DFT results

We ran r2SCAN meta-GGA on monoclinic calcium triphosphide (CaP3) (space group No. 12) and found that its formation energy is -0.7 eV/atom.
We ran r2SCAN+U on rhombohedral HgIn2NpBr6 (space group No. 146) and found that its electrons per atom (filled shells, Hg 5d) is 10, its band centre from the valence band top (filled shells, Hg 5d) is -4.62 eV, its electrons per atom (filled shells, In 5s) is 1.9, its band centre from the valence band top (filled shells, In 5s) is -2.45 eV, its electrons per atom (filled shells, In 5p) is 0.8 and its electrons per atom (filled shells, Np 6d) is 2.2.
When orthorhombic titanium (Ti) (space group No. 63) is calculated with r2SCAN meta-GGA, the states at the Fermi level is 0.99 per eV per atom.
We ran r2SCAN meta-GGA on cubic InCr4S8 (space group No. 216) and found that its unscreened plasma energy of free electrons is 0.70 eV, its lowest plasmon is 20.11 eV, its sunlight absorbed by an opaque piece is 72 %, its daylight through a 10 nm film is 55 % and its mean interband ε2 from 800 to 2500 nm is 4.0.